Computed values

Task: estimate the RPBE//r2SCAN+rVV10 result for the reaction MeSH → CH3S* + H* (MeSH = methanethiol) on bare (0001) face of ruthenium (1.01 nm² surface unit cell) (remark: not checked against measurements).
Answer: final-state energy with products adsorbed, relative to reactants at infinite separation -1.99 eV

Task: estimate the optB88-vdW//rev-vdW-DF2 result for the elementary step NH3* → NH2* + H* on N(CH3)2-covered Mo(110) with 4.5 preadsorbed N(CH3)2 per nm² (1.12 nm² surface supercell) (remark: not checked against measurements; the layer rearranges into a higher form than its reference, and a lower one may exist).
Answer: reaction energy at infinite separation of the adsorbed species -1.01 eV